Calculated properties

When the reaction S-S + CH3OH → S-OCH3 + H-S of one molecule with one S-S bond in GeS2 glass (site-averaged over 3 representative bonds) is calculated with PBE0-D3(BJ) on r2SCAN+rVV10 geometries (remark: the same calculation in r2SCAN+rVV10 missed its lab check on reaction energies; a learned potential made the glass), the reaction energy (from the free gas and the empty glass, negative if favourable) is 0.77 eV.

We ran HSE06 + transition-state theory with r2SCAN prefactors on interstitial H in amorphous In-Ga-Zn oxide (In:Ga:Zn = 4:2:3) (168-atom sample no. 3) (remark: a learned potential made the glass; the activation energy is too high, to judge by measurements; corrected for the glass's own relaxation) and found that its log10 of the diffusivity's Arrhenius prefactor in cm²/s (charge +1, 100 to 400 °C) is -0.9.

When a Zn atom (bonded to 5 O at 1.99 to 2.29 Å) in non-crystalline In–Ga–Zn oxide with [In]:[Ga]:[Zn] = 1:4:1 (pristine, quenched model 6) is calculated with HSE06 on r2SCAN geometries (remark: such values missed their lab check; a learned potential made the glass), the quadrupole coupling C_Q of ⁶⁷Zn is 15.5 MHz.

When CH4 (one molecule) on free-standing h-BN monolayer with a mono-H-terminated 13-atom pore (the three rings about one B, 9 rim atoms) is calculated with HSE06-D3(BJ) on r2SCAN+rVV10 geometries (remark: r2SCAN+rVV10 missed its lab check on the few such cases measured), the adsorption energy (in its physisorption well on the way out, negative if bound) is -0.208 eV and the adsorption energy (in its physisorption well on the way in, negative if bound) is -0.205 eV.

When an ordered monolayer of the phosphonic acid C12H27O3P (R-PO(OH)2 → RPO3H* + ½ H2, R = dodecyl) on Pt(111) (clean surface) (5 molecules per square nanometre, with 1 in the computational cell) is calculated with rev-vdW-DF2 (remark: this kind of calculation missed its lab check; includes a rearrangement of the surface), the monolayer thickness (from the uncoated surface's top atom to the molecules', not counting H) is 16.2 Å.

We ran rev-vdW-DF2 on r2SCAN+rVV10 geometries on one Ga atom on free-standing monolayer h-BN with a 21.8° tilt boundary of pentagons and heptagons, with N-N bonds (remark: not checked against measurements) and found that its barrier to pass through the sheet from where it lands (from above) is 2.57 eV and its barrier to pass through the sheet from where it lands (from below) is 2.57 eV.

When Ir hopping between interstitial positions in Ti2N (space group P4_2/mnm, no. 136) is calculated with r²SCAN, the magnetic moment of Ir (at the transition state) is 0 μB, the relaxation volume (at the transition state) is 15.9 Å³, the shortest Ir-Ti distance (at the transition state) is 2.19 Å and the shortest Ir-N distance (at the transition state) is 2.63 Å.

We ran a mean-field microkinetic model on RPBE//rev-vdW-DF2 (worse than guessing on published processes) on ruthenium thermal ALD on the Ru(10-15) surface by alternating Ru(Me-amd)2(CO)2 and H2O pulses (doses: 10 Pa for 2 s then 100 Pa for 10 s, with 5 s purges, Me-amd: N,N'-dimethylacetamidinate) (remark: this model missed its lab check; every site acts as a step edge in the model; the precursor already loosens a ligand as it lands; the model has no sink for the precursor's carbon, so any that stays limits growth; self-limited growth; growth that counts as self-limited may still rise with the dose) and found that its net Ru growth per cycle (300 °C) is 27 atoms/nm².